When Sc6Ru4FeCo (space group P4/mmm) (1 + 1 superlattice) is calculated with PBEsol+DMFT, the computed bandgap is 0.00 eV.
We ran DFT (r2SCAN) on the barium gallium silicide BaGa<sub>3</sub>Si (space group #107) and found that its computed bandgap is 0.00 eV.
We ran DFT (LDA) on AgAlGaS<sub>3</sub>Br (space group #6) ((2+2) SL) and found that its computed bandgap is 1.33 eV.
We ran optB86b-vdW on the barium lithium copper arsenide Ba<sub>2</sub>LiCuAs<sub>2</sub> (space group #12) ((1+1) SL) and found that its computed bandgap is 0.29 eV.
Measurements on Mg0.5Zn0.5O (alloy) find a band gap of 4.5 eV (film, metastable solid solution). When ordered Mg<sub>0.5</sub>Zn<sub>0.5</sub>O (space group #156) ((2+2) SL) is calculated with hybrid DFT (HSE06), the computed bandgap is 3.35 eV.
When macedonite (lead titanate) is calculated with hybrid DFT (HSE06), the computed bandgap is 3.16 eV.
When Mg<sub>2</sub>ZnCdSSe<sub>3</sub> (space group #8) ((2+2) SL) is calculated with revM11 (remark: doubtful: differences from other cells or methods may come from unequal k-meshes, smearings or other settings), the computed bandgap is 8.86 eV.
When a free-standing 2D crystal of Te<sub>2</sub>As<sub>2</sub>S (two monolayers in the same orientation, tellurium above arsenic) is calculated with r2SCAN+D3(BJ), the computed bandgap is 0.99 eV.
We ran PBEsol+DMFT on Ti<sub>2</sub>RuIr intermetallic (space group #225) and found that its computed bandgap is 0.00 eV.
We ran MGGAC on Sc<sub>3</sub>BiSeS (space group #59) ((2+2) SL) and found that its computed bandgap is 0.00 eV.
We ran LDA+SOC on TaNbRu2Co2Al2 (space group P-4m2) (1 + 1 superlattice) and found that its computed bandgap is 0.00 eV.
When the manganese iron tin silicide Mn<sub>2</sub>Fe<sub>4</sub>SnSi (space group #129) ((2+2) SL) is calculated with rMS-RPBEl, the computed bandgap is 0.00 eV.